Simulation summary

cubic InP in No. 216, Ga_P, N↑ − N↓ equivalent to 0 μB at q = +4 and 1 μB at q = +3, higher-lying local minimum at q = +3; HISS (remark: it has rearranged away from the named sites; one charge is never the lowest (negative U); such values missed their lab check); emission linewidth at 0 K for electron capture by the +4 charge state: 0.10 eV
the gas-phase reaction Ge(OiPr)4 → GeH(OiPr)3 + Me2CO; PBE0-D3(BJ) (remark: not checked against measurements); single-step enthalpy barrier at 298 K: 231.5 kJ mol⁻¹; molar entropy of activation for one step at 298 K and 1 bar: -7 J/(mol K)
the aqueous conversion of [Sr(C2H6O7P2)(H2O)5] (dodecahedral, singlet, ligand bound by 1 alcohol OH and 2 phosphoryl O, protonated at coordinated alcohol O and phosphoryl O ×2) to [Sr(C2H6O7P2)(H2O)6] (capped square antiprismatic, singlet, ligand bound by 1 alcohol OH, 1 phosphoryl O and 1 phosphoryl OH, protonated at coordinated alcohol O, coordinated phosphoryl O and phosphoryl O), balanced by liquid water; ligand, in any protonation state: 1-hydroxyethane-1,1-diphosphonate; ωB97M-V/SMD//B3LYP-D4 with 12 explicit outer waters and a learned potential's vibrations (remark: not checked against measurements; unsure by about 10 kJ/mol); standard free energy change ΔG° at 25 °C: 32.0 kJ mol⁻¹
amorphous In-Ga-Zn oxide (In:Ga:Zn = 4:1:1), O atom (neighbours Ga at 1.83 Å (which has 5 O), In at 2.09 Å (6 O), In at 2.18 Å (5 O)), defect-free, quenched sample 3, 1 eV broadening, energy scale calibrated to ZnO's measured peak; LAK with a full core hole on r2SCAN geometries (remark: not checked against measurements; a learned potential made the glass); O K-edge σ_abs at peak 1 of 3: 0.80 Mb; oxygen K-edge photoabsorption cross section at peak 2 of 3: 0.99 Mb; σ_peak (O K-edge XAS, peak 3 of 3): 0.32 Mb
the gas-phase reaction TaI5 → TaI4 + I; RPBE//PBE0-D3(BJ) (remark: not checked against measurements); enthalpy of reaction at 298 K: 163.0 kJ mol⁻¹
rutile MgF2 in P42/mnm, Hf on Mg's site; r2SCAN with HSE06 band edges; most positive stable charge state: 2 e; minimum stable charge state: -1 e
gas-phase reaction V(NHMe)4 → VH(NHMe)3 + HN=CH2; CCSD(T)//PBE0-D3(BJ) (remark: not checked against measurements); enthalpy of reaction at 298 K: 204.7 kJ mol⁻¹
reaction cyclo[C(CH)CHCHCHCH]* → cyclo[CCHCHCHCH]* + CH* on Ni-terminated δ-Ni2Si(100) (axes b < a < c); optB88-vdW//rev-vdW-DF2 (remark: not checked against measurements); reaction energy for separately adsorbed reactants and products: 0.97 eV
the reaction MoH2Cp2* → MoHCp2* + H* on Mo(110) precovered with 11.4 H per nm², 1.75 nm² cell; rev-vdW-DF2; d(Mo–H) at the transition state for the bond being cleaved: 2.43 angstrom; magnitude of the TS imaginary frequency with the slab atoms held fixed: 391 cm^-1; net Bader charge of the adsorbate at the transition state: -1.40 e; ΔZPE‡ (forward): -0.06 eV
HfO2 in the tetragonal P42/nmc structure with Er replacing 18.8% of the cations, charge-balanced by vacancies on 4.69% of the O sites, fully relaxed, single Hf26Er6O61 SQS; HSE06 (remark: not checked against measurements; the tetragonal cell is distorted, and is tetragonal only on average; nearer to cubic than to tetragonal; 4f levels left out); theoretical Eg (counting any defect levels): 5.91 eV
non-crystalline In–Ga–Zn oxide with [In]:[Ga]:[Zn] = 1:2:1, In atom (neighbours O at 2.09, 2.14, 2.16, 2.18, 2.21 and 2.31 Å; nearest metal In at 3.16 Å; 4.62 Å from the defect) at an O vacancy (charge +1; the missing O was bonded to 1 In, 2 Ga and 1 Zn; nearest metals Ga at 1.8 Å, In at 1.9 Å, Ga at 2.5 Å, Zn at 2.6 Å and Ga at 3.8 Å); r2SCAN (remark: not checked against measurements; a learned potential made the glass; this method's Ga and In couplings were 30 to 70% too small in two measured radicals; the isotropic part lacks core polarization; this form is never the stable one in HSE06); isotropic ¹¹⁵In HFCC: 79.0 MHz; ¹¹⁵In A-tensor principal value (smallest by absolute value): 76.1 MHz; ¹¹⁵In hyperfine coupling tensor principal component (intermediate in magnitude): 76.5 MHz; ¹¹⁵In HFCC (largest-magnitude principal component): 84.5 MHz
amorphous In-Zn-O with In:Zn = 1:3, H atom (neighbours Zn at 1.70 Å (which has 2 O), Zn at 1.71 Å (3 O); nearest O at 2.91 and 2.93 Å) at an O vacancy holding two H (charge +1; as two H on metals; the missing O was bonded to 4 Zn; nearest metals Zn at 1.7 Å, Zn at 2.0 Å, Zn at 2.5 Å, Zn at 3.2 Å and Zn at 3.5 Å); LAK on r2SCAN geometries (remark: a learned potential made the glass; the structure isn't a minimum in HSE06; this form is never the stable one in HSE06); local s spin magnetization inside the PAW sphere: 0.006 electrons
adsorbate-free Ir(111), C atom (bonded to 3 H and Al, and to Ir of the surface) of intact adsorbed AlMe2(OiPr), adsorbed at a surface density of 0.98 × 10¹⁴ per cm²; RPBE ΔSCF on r2SCAN+rVV10 geometries (remark: not checked against measurements; partly dissociated, with a bond stretched by over 18%); C 1s core-electron binding energy shift (ΔCEBE) from C bonded to 3 H and Al in an isolated AlMe2(OiPr) molecule, with the adsorbate-free slab's work function added: -0.49 eV
amorphous Ga-Zn oxide (Ga:Zn = 1:1), Zn atom (bonded to 4 O; 2.41 Å from the defect) at interstitial H (charge -1; as H on metal; nearest metals Ga at 1.6 Å, Zn at 2.4 Å, Ga at 3.0 Å, Ga at 3.2 Å and Zn at 3.3 Å); LAK on r2SCAN geometries (remark: such values missed their lab check; a learned potential made the glass; usually not the lowest form at this charge); ⁶⁷Zn quadrupole coupling constant (C_Q): 23.1 MHz
ligand exchange between [SiO2(OH)2]²⁻ and C6H5NO2 in water (yielding [SiO2(C6H4NO2)(OH)]²⁻ + H2O), ligand, in any protonation state: picolinate; LC-ωPBE-D3(BJ)/SMD//B3LYP-D4 with no outer waters (remark: not checked against measurements, and ωB97M-V/SMD's mean absolute error on binding constants is 8.1 log units); decadic logarithm of Keq at 25 °C: -4.1
diamond cubic Si in No. 227, Cu_Si, charge -2, spin 1/2, about Cs symmetry, nucleus: Si with 4 Si at 2.36 to 2.37 Å, 5.72 Å from the atom with the most spin, mean of 2 alike; HSE06 (remark: the isotropic part lacks core polarization); ²⁹Si isotropic hyperfine coupling constant: -29.6 MHz; ²⁹Si anisotropic HFCC A_aniso (A∥ = A_iso + 2A_aniso): -4.28 MHz
the reaction CHCHCHC* → CCHCHC* + H* on Al-terminated θ-CuAl2(001); optB88-vdW//rev-vdW-DF2 (remark: the same calculation in rev-vdW-DF2 missed its lab check); activation energy from the adsorbed reactant: 1.32 eV
monoclinic HfO2, Re_Hf, best-case growth conditions for incorporation, μ_Re = 0 eV and μ_Hf = -6.48 eV with the elemental standard states as zero; r2SCAN with HSE06 band edges (remark: not checked against measurements); energy of formation for net charge +3 with the electron chemical potential at the VBM: -4.64 eV; energy of formation for net charge +2 with the electron chemical potential at the VBM: -3.40 eV; energy of formation for net charge +1 with the electron chemical potential at the VBM: -1.57 eV; energy of formation for net charge 0 with the electron chemical potential at the VBM: 1.35 eV; energy of formation for net charge -1 with the electron chemical potential at the VBM: 5.83 eV; energy of formation for net charge -2 with the electron chemical potential at the VBM: 10.90 eV
wurtzite ZnO containing 33.3 at.% magnesium relative to total cations, (0001) thin film, -1% epitaxial strain, one Zn32Mg16O48 SQS supercell, lowest unconstrained path found for ferroelectric switching of 48 f.u.; r2SCAN (remark: not checked against measurements); ferroelectric switching energy barrier: 59.3 meV per formula unit
decomposition of surface-bound Ir(C2H4) to Ir* and C2H4* on Al/Ir-terminated IrAl (110); RPBE//rev-vdW-DF2 (remark: this method puts whole depositions too far uphill); reaction energy for separately adsorbed reactants and products: 0.73 eV
Br⁻ production by DEA to gas-phase CFBr3 with CFBr2 as the neutral fragment; ωB97M-V//ωB97X-D3(BJ) (remark: not checked against measurements); thermodynamic threshold energy at 0 K: -0.75 eV
elementary step CH2OH* + * → CHOH* + H* on Co(0001); harmonic transition-state theory on RPBE//rev-vdW-DF2; log10 of the rate constant of the forward reaction in s⁻¹ at 200 °C: 9.9; log10 of the rate constant of the forward reaction in s⁻¹ at 300 °C: 10.5; log10 of the rate constant of the forward reaction in s⁻¹ at 400 °C: 10.9; log10 kb (s⁻¹ per site, unit coverages) at 300 °C: 7.3
wurtzite AlN with Ga on 12.5% of the cation sites and Gd on 12.5% of the cation sites, stress-free, one quasi-random Al36Ga6Gd6N48 cell; r2SCAN (remark: the same calculation in r2SCAN+rVV10 missed its lab check); kt^2: 6.5 %
non-crystalline In–Ga–Zn oxide with [In]:[Ga]:[Zn] = 5:1:3, O atom (neighbours Ga at 1.86 Å (which has 4 O), Zn at 1.96 Å (4 O), In at 2.22 Å (6 O), In at 2.41 Å (6 O)), quenched, defect-free, sample ID 4, 1 eV broadening applied, energy calibrant: measured ZnO peak; LAK with a full core hole on r2SCAN geometries (remark: such values missed their lab check; a learned potential made the glass); oxygen K-edge photoabsorption onset (defined by σ reaching 0.25 Mb): 532.30 eV; centroid energy of the O K-edge absorption spectrum between 528 and 548 eV: 538.35 eV; position of the 1st of 2 absorption peaks at the O K edge: 534.6 eV; energy of the 2nd of 2 maxima in the oxygen K-edge X-ray absorption spectrum: 537.8 eV
5-layer stack of BN in Ab Ca Ab Bc Cb stacking, site letters run upward through the stack, cations lowercase and anions uppercase; LDA (remark: not checked against measurements); interplanar spacing across the van der Waals gap between layers 1 and 2 from the bottom: 3.223 angstrom; interplanar spacing across the van der Waals gap between layers 2 and 3 from the bottom: 3.229 angstrom; interplanar spacing across the van der Waals gap between layers 3 and 4 from the bottom: 3.234 angstrom; interplanar spacing across the van der Waals gap between layers 4 and 5 from the bottom: 3.253 angstrom
the gas-phase dissociative electron attachment e⁻ + Ru(acac) → Ru⁻ + acac, acac: acetylacetonato; PBE0-D3(BJ)//ωB97X-D3(BJ) (remark: not checked against measurements; a ground state's spin is unsure; an atom's spin-orbit lowering may be too small); thermodynamic threshold energy at 0 K: 2.43 eV
surface reaction CNH* → CN* + H* on the Si-terminated MnP-type RhSi(011) surface (axes b < a < c); rev-vdW-DF2 (remark: not checked against measurements); reaction energy for separately adsorbed reactants and products: 0.01 eV
isolated Ta⁰–Pt⁰ atom pair, putative electronic ground state; scalar-relativistic r2SCAN; highest occupied molecular orbital energy at a separation of 1 Å: -4.68 eV; highest occupied molecular orbital energy at a separation of 1.1 Å: -4.84 eV; highest occupied molecular orbital energy at a separation of 1.2 Å: -4.30 eV; highest occupied molecular orbital energy at a separation of 1.3 Å: -4.01 eV; highest occupied molecular orbital energy at a separation of 1.4 Å: -3.00 eV; highest occupied molecular orbital energy at a separation of 1.5 Å: -3.79 eV
ZrO2-on-SiO2 dielectric stack on the (001) surface of silicon, O atom (bonded to 1 Si at 1.61 Å and 2 Zr at 2.11 to 2.27 Å; 0.4 Å into the amorphous SiO2 from the SiO2/ZrO2 interface nearest the channel's lower face) in a stack; PBEsol ΔSCF on HSE06 geometries (remark: atoms' shifts narrowly missed their lab check; one small model of the interface); O 1s core-electron binding-energy shift ΔEb against the interior average of the amorphous SiO2 on the top face of the channel: -0.53 eV; O 1s core-level shift in the initial-state approximation, relative to the average for atoms inside the amorphous SiO2 covering the top face of the channel: 0.16 eV; O 1s final-state shift vs. the mean peak position inside the a-SiO2 on the channel's top face: -0.69 eV
Pt2Si in No. 139, 0.2 at.% Pt-rich; r2SCAN + dilute-defect thermodynamics (remark: this method missed its lab check on diffusion in compounds; a lower path may exist); Q_eff for basal-plane diffusion via Si vacancies at 300 °C, E_f + Em: 3.05 eV; Ea = E_f + Em for diffusion in the ab plane mediated by Pt antisite-vacancy pairs at 300 °C, effective value: 3.72 eV; Ea = E_f + Em for diffusion in the ab plane mediated by Si antisite-vacancy pairs at 300 °C, effective value: 6.72 eV
amorphous In-Ga-O with In:Ga = 1:1, Ga atom (with a share of the trapped electrons; neighbours O at 1.89, 1.93 and 1.96 Å; nearest metal In at 2.77 Å; 1.69 Å from the defect) at an O vacancy holding one H (charge -1; as H on metal; the missing O was bonded to 3 In and 1 Ga; nearest metals Ga at 1.7 Å, In at 1.8 Å, In at 2.5 Å, Ga at 3.6 Å and Ga at 3.7 Å); HSE06 ΔSCF on r2SCAN geometries (remark: not checked against measurements; a learned potential made the glass; metals trap two of the electrons, and in HSE06 such forms are almost never as stable as charge +1; without the cell's charged background, about 0.2 eV higher per unit of positive charge); gallium 2p core-level binding energy minus its mean value in the film without defects: -0.48 eV
SiCl4 on alpha-cristobalite SiO2(101) bearing 4.9 surface Si-H bonds per nm², associative (non-dissociative) adsorption at 0.61 nm⁻²; RPBE-D3//r2SCAN+rVV10 (remark: not checked against measurements); E_slab+ads − E_slab − E_ads,free: -0.32 eV